## amorphous SiO2 with 4.1 Si-CH3 groups/nm², reaction Ru(tmm)(CO)3 → RuC7H6O3(CH3)* (in which the surface's Si-C bond parts, with what it took from the surface in brackets; Ru(tmm)(CO)3 = tricarbonyl(trimethylenemethane)ruthenium), at a gas pressure of 10 Pa, in a 1.45 nm² simulation cell
transition-state theory on HSE06-D3(BJ)//r2SCAN+rVV10 results
remark: r2SCAN+rVV10 missed its lab check on sticking probabilities; may include the release of crowding strain; one patch of a glass that a learned potential made; the saddle may be that of another motion; the slab may have a lower form; with estimated vibrations
log10(k/s⁻¹) from the adsorbed state at 250 °C: -19.9